DFT results

Compound	Space group	System	Method	Result
PbSnTe2	R3m	+2.4% uniaxial strain along [1-100], other dimensions held	LDA	strain-induced change in total energy 3.491 meV per atom; uniaxial stress (tension positive) 1.417 GPa
ordered Si0.5Ge0.5	P2_1	-3% uniaxial strain along [100], other dimensions held	PET-MAD-S 1.6 (machine-learned potential)	strain-induced change in total energy 10.08 meV per atom; uniaxial stress (tension positive) -5.627 GPa
ZnAl2O4 spinel	Fd-3m	-1.5% uniaxial strain along [110]	mBEEF	strain-induced change in total energy 2.044 meV per atom; uniaxial stress (tension positive) -4.745 GPa
PdF4 (palladium tetrafluoride)	Fdd2	+1.6% biaxial strain in the (001) plane	MACE-MPA-0+D3(BJ) (machine-learned potential)	strain-induced change in total energy 1.665 meV per atom; average in-plane stress (σ_xx + σ_yy)/2 (tensile > 0) 1.236 GPa
10H-silicon carbide	P3m1	+0.5% uniaxial strain along [0001]	LDA	strain-induced change in total energy 0.431 meV per atom; uniaxial stress (tension positive) 2.729 GPa
LiTaIrAl	F-43m	+4.5% biaxial strain in the (001) plane, other dimensions held	r2SCAN	strain-induced change in total energy 69.59 meV per atom; average in-plane stress (σ_xx + σ_yy)/2 (tensile > 0) 15.56 GPa
Li2O (lithia)	Fm-3m	+1% uniaxial strain along [001], other dimensions held	PET-MAD-S 1.6 (machine-learned potential)	strain-induced change in total energy 0.614 meV per atom; uniaxial stress (tension positive) 2.396 GPa
MoO3 (molybdenum(VI) oxide)	P6_3	+1.2% biaxial strain in the (10-10) plane	PET-OMat-S (machine-learned potential)	strain-induced change in total energy 1.945 meV per atom; average in-plane stress (σ_xx + σ_yy)/2 (tensile > 0) 1.959 GPa